Computed values

α-aluminum(III) oxide (space group R-3c), hydrogen interstitial neighboring zinc replacing aluminum (H_i–Zn_Al), charge +1, spin 1/2, about C1 symmetry, nucleus: Al with 6 O at 1.84 to 1.95 Å, 1.93 Å from the atom with the most spin | DFT-HSE06 (remark: the isotropic part lacks core polarization) | principal ²⁷Al hyperfine value (smallest in size) -13.1 MHz | principal ²⁷Al hyperfine value (middle in size) -15.9 MHz | principal ²⁷Al hyperfine value (largest in size) -16.1 MHz